Computed values

According to r2SCAN, yttrium nickel silicide (Y2NiSi2) [C2/m, no. 12] has a formation energy of -0.9 eV/atom.
According to r2SCAN, Al4GeAs4O18 [Cmm2, no. 35] has a formation energy of -2.1 eV/atom.
According to r2SCAN, TaO(AsO4) [Pca21, no. 29] has a formation energy of -2.2 eV/atom.
According to r2SCAN, PuS [R-3m] has a formation energy of -2.2 eV/atom. In the lab, PuS (Fm-3m) shows a formation enthalpy of -105 kcal/mol (298 K).
According to r2SCAN+rVV10, ThZr3Sb [I4/mmm] (no spin) has a formation energy of -0.5 eV/atom.
According to r2SCAN, Na2Pt2O3 [I41/amd] has a formation energy of -0.9 eV/atom.
At the r2SCAN level, the La-Co-Pd compound La2CoPd [Amm2, no. 38] shows a formation energy of -0.3 eV/atom.
According to r2SCAN, Sc2Hf [Cmcm] has a formation energy of 0.0 eV/atom.
According to r2SCAN+rVV10, lead lutetium selenide (PbLu2Se4) [Pnma, no. 62] has a formation energy of -1.7 eV/atom.
According to r2SCAN, sodium bismuth tetrafluoride [P4/mmm, no. 123] has a formation energy of -2.7 eV/atom.
At the r2SCAN level, sodium silver oxide (Na3AgO2) [Ibam, no. 72] shows a formation energy of -1.2 eV/atom.
At the r2SCAN+rVV10 level, LuHSe [P4/nmm, no. 129] shows a formation energy of -1.5 eV/atom.
According to r2SCAN, osmium boride (Os4B5) [P63/mmc, no. 194] has a formation energy of -0.3 eV/atom.
According to PBE, the Ba-Pt-Zn compound Ba2Pt2Zn [Immm, no. 71] has a formation energy of -0.7 eV/atom.
According to r2SCAN, ordered W0.25Mo1.75N3 [P1, no. 1] has a formation energy of -0.5 eV/atom.
At the r2SCAN+rVV10 level, lanthanum palladium arsenide (LaPdAs) [P63/mmc, no. 194] shows a formation energy of -1.4 eV/atom.